[DFT (r2SCAN)] Lu₅Sn₃O (P6₃/mcm): absorption of a small sphere in water (400 to 700 nm) = 14 μm²/μm³, absorption of a small sphere in water (700 to 1350 nm) = 6.0 μm²/μm³
[DFT (r2SCAN)] Ti₂Si (P6₃/mmc): nearest neighbours (Ti–Si) = 2.55 Å, nearest neighbours (Ti–Ti) = 2.65 Å